formula	case	method	remark	result
amorphous In-Zn-O with In:Zn = 1:5	Zn atom (bonded to 4 O at 1.92 to 2.04 Å), no defects, quench #5	r²SCAN	such values missed their lab check; a learned potential made the glass	⁶⁷Zn quadrupole coupling constant (C_Q) 23.1 MHz; asymmetry parameter η of the electric field gradient tensor 0.14
amorphous In-Ga-Zn oxide (In:Ga:Zn = 5:1:6)	Zn atom (bonded to 3 O; to 4 O without the defect; 1.78 Å from the defect) at an O vacancy holding one H (charge -1; as H on metal; the missing O was bonded to 2 In and 2 Zn; nearest metals Zn at 1.8 Å, In at 1.9 Å, In at 1.9 Å, Zn at 2.5 Å and Zn at 3.1 Å)	HSE06 on r²SCAN geometries	such values missed their lab check; a learned potential made the glass; the structure isn't a minimum in HSE06; metals trap two of the electrons, and in HSE06 such forms are almost never as stable as charge +1	⁶⁷Zn quadrupole coupling constant (C_Q) -9.9 MHz
amorphous In-Ga-Zn oxide (In:Ga:Zn = 2:1:3)	Zn atom (bonded to 4 O; 3.67 Å from the defect) at an O vacancy holding one H (charge -1; as H on metal; the missing O was bonded to 3 In and 1 Zn; nearest metals In at 2.0 Å, In at 2.1 Å, Zn at 2.4 Å, Zn at 3.2 Å and Zn at 3.2 Å)	LAK on r²SCAN geometries	such values missed their lab check; a learned potential made the glass; it may ionize in a larger cell; metals trap two of the electrons, and in HSE06 such forms are almost never as stable as charge +1; includes a lasting rearrangement of the glass	⁶⁷Zn quadrupole coupling constant (C_Q) -22.2 MHz
amorphous Ga-Zn oxide (Ga:Zn = 1:2)	Zn atom (bonded to 4 O; 3.70 Å from the defect) at an O vacancy holding one H (charge -1; as H on metal; the missing O was bonded to 4 Zn; nearest metals Zn at 1.7 Å, Zn at 2.0 Å, Zn at 2.3 Å, Zn at 2.7 Å and Zn at 3.3 Å)	r²SCAN	such values missed their lab check; a learned potential made the glass; it may ionize in a larger cell; metals trap two of the electrons, and in HSE06 such forms are almost never as stable as charge +1; includes a lasting rearrangement of the glass	⁶⁷Zn quadrupole coupling constant (C_Q) 28.9 MHz; asymmetry parameter η of the electric field gradient tensor 0.73